| Formula | Space group | System | Functional | Remark | Energy of formation [eV] |
|---|---|---|---|---|---|
| Y-Au-Zn compound Y$_{2}$AuZn | P4/mmm | neutral Y-on-Zn antisite defect, vs. pure elements, 32 atoms/cell | DFT-LDA | doubtful: it includes the strain energy of another functional's geometry | 1.2 |
| InGa$_{2}$AsSb$_{2}$ | Pm | neutral vacant Ga site (site 1 of 4), vs. pure elements, 24 atoms/cell | GGA-PBEsol | - | 1.7 |
| MgNiAu6 | P4/mmm | neutral Au-on-Ni antisite, 32-atom cell, from the pure elements | r²SCAN | - | -0.4 |
| Ge$_{2}$Si | Cm | neutral vacant Ge site (site 4 of 8), 72-site supercell, μ_Ge at the Ge-rich limit | GGA-PBEsol | doubtful | 2.3 |
| SnSi$_{4}$C | Cm | neutral vacant Sn site (next to 4 Si), vs. pure elements, 36 atoms/cell | DFT-LDA | doubtful: it includes the strain energy of another functional's geometry | 1.5 |
| Sb$_{4}$STe$_{5}$ | - | neutral vacant Sb site (next to 2 S and 4 Te) in a sheet, vs. pure elements, 40 atoms/cell | PET-MAD-S 1.6 (machine-learned potential) | - | 1.2 |
| V2CSi | P63/mmc | neutral Si-on-V antisite, 32-atom cell, from the pure elements | HSE | doubtful: it includes the strain energy of another functional's geometry | 4.2 |
| Ti-V compound Ti$_{4}$V$_{9}$ | R$\bar{3}$m | neutral vacant Ti site (16-fold site), 52-site supercell, μ_Ti at the Ti-rich limit | GAM | doubtful: it includes the strain energy of another functional's geometry | 6.2 |
| GaAl$_{4}$B$_{3}$P$_{8}$ | Cm | neutral Ga self-interstitial, vs. pure elements, 32 atoms/cell | GGA-PBEsol | - | 2.8 |
| indium tin iodide InSnI$_{3}$ | R$\bar{3}$ | neutral vacant Sn site, vs. pure elements, 30 atoms/cell | PET-OMAD-S (machine-learned potential) | - | 0.8 |
| Ni-Cu compound Ni$_{3}$Cu | I4/mmm | neutral vacant Ni site (site 2 of 3), 32-site supercell, μ_Ni at the Ni-rich limit | MACE-MPA-0 (machine-learned potential) | - | 1.4 |
| Mg-Sc-Pt compound MgSc$_{3}$Pt$_{2}$ | Pmc2$_{1}$ | neutral Mg-on-Pt antisite defect (next to 4 Mg and 5 Sc), vs. pure elements, 24 atoms/cell | r²SCAN+D3(BJ) | - | 3.5 |